First-principles data

Q: What does r²SCAN+rVV10 give for a ZrB₂ (10-11)/trigonal La₂O₃ (01-11) junction (remark: this method failed a lab check: work of separation)?
A: The W_sep is 1.42 J/m2.

Q: What does r²SCAN+rVV10 give for NbS₂/ML WS₂?
A: The work of separation without relaxation is 0.310 J/m2, the interlayer distance is 3.28 Å, the contact work function is 6.29 eV and the change in vacuum level upon adsorption of the 2D material is -0.493 eV.

Task: estimate the r2SCAN result for Co₃Ir₂ [No. 12].
Answer: mean atomic volume 12.5 Å³/atom

Task: estimate the r²SCAN+rVV10 result for a TmTl (100)/Ba₂MgWO₆ (100) junction.
Answer: d_min (film–substrate) 2.30 Å and interface dipole 0.260 eV

Q: What does r²SCAN+rVV10 give for P42/mnm MgF2(101) on Pnma LaFeO3(110)?
A: The W_sep is 1.20 J/m2, the d_min (film–substrate) is 1.97 Å and the interface dipole is 1.17 eV.

Q: What does r²SCAN+rVV10 with HSE06 band edges give for a CuBr (110)/Ca₃SiO (100) stack?
A: The valence band offset ΔE_v (positive if lower in Ca₃SiO) is -1.15 eV and the conduction band offset ΔE_c (positive if lower in Ca₃SiO) is 0.481 eV.

Q: What does r²SCAN+rVV10 with HSE06 band edges give for monolayer In2Se3-oct stacked on monolayer ZrSeS (remark: this method failed a lab check: barrier for holes)?
A: The valence band offset ΔE_v (positive if lower in In₂Se₃-oct) is 0.657 eV.

Task: estimate the r²SCAN+rVV10 with HSE06 band edges result for a film of CoPt (100) on SnSe₂ (0001) (remark: this method failed a lab check: a barrier's change between two metals on one substrate).
Answer: n-type Schottky barrier 0.228 eV and p-type Schottky barrier 1.04 eV

Q: What does r²SCAN+rVV10 with HSE06 band edges give for I4/mmm Sr2TiO4(001) on F-43m AlSb(100)?
A: The valence band offset ΔE_v (positive if lower in AlSb) is -3.18 eV and the conduction band offset ΔE_c (positive if lower in AlSb) is -1.20 eV.

Task: estimate the r²SCAN+rVV10 result for Ca(OTf)2 (CaC₂S₂O₆F₆) [No. 148].
Answer: heat of formation -1.87 eV atom⁻¹

Q: What does r²SCAN+rVV10 give for an YOF (0001)/GeSb₂Te₄ (0001) junction?
A: The W_sep is 0.233 J/m2, the d_min (film–substrate) is 3.24 Å and the interface dipole is 0.0535 eV.

Task: estimate the r²SCAN+rVV10 result for an Al₅C₃N (0001)/K₃As (10-10) junction, lattice match 2.
Answer: W_sep 0.217 J/m2, d_min (film–substrate) 3.17 Å and interface dipole 0.485 eV